First-principles data

| Formula | Symmetry | Theory | Remark | Enthalpy of mixing ΔH$_{mix}$ from the P-42m end members ZnGa$_2$Se$_2$S$_2$ and ZnAl$_2$Se$_2$S$_2$ [meV/atom] |
|---|---|---|---|---|
| ZnAlGaSe2S2 | P222 | r²SCAN0 | doubtful: it includes the strain energy of another functional's geometry | 1.092 |
| Ga$_3$AlZn$_2$Se$_4$S$_4$ | P222 | HSE | doubtful: it includes the strain energy of another functional's geometry | -8.697 |